First-principles data

HSE06 gives a C dangling bond (backed by three Si) near the interface of nitrided SiO2 on 4H-SiC(11-20) (0.8 Å into the 4H-SiC from interface 1) (remark: one site in one model) a net spin magnetic moment in charge state -1 of 0.00 μB, a d(C–Si), shortest bond of the C atom, q = -1 of 1.784 Å and an IAO-based partial atomic charge on C at total charge -1 of -1.25 e.

HSE06 gives interstitial H near the interface of Si3N4 on Si(001) (1.6 Å into the Si from interface 2, bonded to 2 Si at charge +1, bonded to 1 Si at charge -1) (remark: one site in one model) a net spin magnetic moment in charge state 0 of 1 μB, a d(H–Si), shortest bond of the H atom, q = 0 of 1.563 Å, an IAO-based partial atomic charge on H at total charge 0 of -0.14 e and a largest Hirshfeld atomic magnetic moment, on Si, in charge state 0 of 0.33 μB.

HSE06 gives interstitial H near the interface of amorphous SiO2 on amorphous InGaZnO4 (0.6 Å into the amorphous SiO2 from interface 2, bonded to 1 O at charge +1, bonded to 1 Si at charge -1) (remark: one site in one model) a net spin magnetic moment in charge state +1 of 0.00 μB, a d(H–O), shortest bond of the H atom, q = +1 of 0.971 Å and an IAO-based partial atomic charge on H at total charge +1 of 0.42 e.

HSE06 predicts that an O vacancy in the interface region of SiO2 on Si(001), model 2 (5.2 Å into the amorphous SiO2 from interface 1, at a site bonded to 2 Si) (remark: one site in one model) has a net spin magnetic moment in charge state +1 of 1 μB, a minimum Si–Si distance across the vacancy (q = +1) of 4.51 Å and a largest Hirshfeld atomic magnetic moment, on Si, in charge state +1 of 0.65 μB.

HSE06 predicts that an O vacancy with added 2 H near the interface of amorphous Al2O3 on amorphous InGa3Zn2O8 (1.2 Å into the amorphous Al2O3 from interface 1) (remark: one site in one model) has a net spin magnetic moment in charge state 0 of 0.00 μB.

HSE06 predicts that oxygen vacancy (V_O) close to the interface between amorphous Al2O3 and amorphous InGaZnO4 (3.2 Å into the amorphous Al2O3 from interface 1, at a site bonded to 4 Al) (remark: one site in one model) has a net spin magnetic moment in charge state +1 of 1 μB, a minimum Al–Al distance across the vacancy (q = +1) of 2.88 Å and a largest Hirshfeld atomic magnetic moment, on Al, in charge state +1 of 0.20 μB.

HSE06 gives W-site Os in free-standing 2H-WSe2 single layer (remark: such sites, shapes and spins missed their lab check) a total spin moment, charge state +2 of 0.0 μB, a shortest Os–Se bond length, charge state +2 of 2.49 Å, a Bader partial charge on the Os atom, cell charge +2 of 0.22 e, a total spin moment, charge state +1 of 1 μB, a shortest Os–Se bond length, charge state +1 of 2.45 Å and a Bader partial charge on the Os atom, cell charge +1 of 0.26 e.

HSE06 gives an O vacancy near the interface of amorphous Al2O3 on amorphous InGaZn4O7 (6.7 Å into the amorphous InGaZn4O7 from interface 2, at a site bonded to 1 Ga + 1 In + 1 Zn) (remark: one site in one model) a net spin magnetic moment in charge state +1 of 1 μB, a shortest distance between neighboring atoms across the vacancy, Ga-Zn, charge state +1 of 3.19 Å and a largest Hirshfeld atomic magnetic moment, on In, in charge state +1 of 0.36 μB.

HSE06 predicts that substitutional N at the S site in a freestanding 2H-WS2 monolayer under a tensile biaxial strain of 2% (remark: such sites, shapes and spins missed their lab check) has a total spin moment, charge state -1 of 0.0 μB, a shortest N–W bond length, charge state -1 of 2.02 Å and a Bader partial charge on the N atom, cell charge -1 of -1.31 e.

HSE06 predicts that oxygen vacancy (V_O) close to the interface between amorphous HfO2 and amorphous SiO2 (3.1 Å into the amorphous SiO2 from interface 1, at a site bonded to 2 Si) (remark: one site in one model) has a net spin magnetic moment in charge state -2 of 0.00 μB and a minimum Si–Si distance across the vacancy (q = -2) of 3.19 Å.

r2SCAN+rVV10 predicts that one H2 molecule on free-standing pristine monolayer InSe (in its physisorption well) has a total magnetization of 0.00 μB.

HSE06 predicts that an N dangling bond (backed by two Si) with added H near the interface of SiO2 on Si3N4 (6.6 Å into the amorphous Si3N4 from interface 2) (remark: one site in one model) has a net spin magnetic moment in charge state 0 of 0.00 μB.